{"compound": "amorphous GaZnO_x (Ga/Zn = 1/1)", "system": "O atom (neighbours Ga at 1.81 Å (which has 4 O), Ga at 1.82 Å (4 O), Zn at 2.03 Å (5 O)), sample 5, generated by quenching, no defect introduced, smeared by 1 eV, energy axis anchored to the peak position measured for ZnO", "method": "r²SCAN with a full core hole", "remark": "such values missed their lab check; a learned potential made the glass", "oxygen K-edge photoabsorption onset (defined by σ reaching 0.25 Mb) [eV]": 532.78, "E_centroid (O K-edge XAS, 528–548 eV) [eV]": 538.98, "photon energy at the only peak of the oxygen K-edge X-ray absorption spectrum [eV]": 536.5}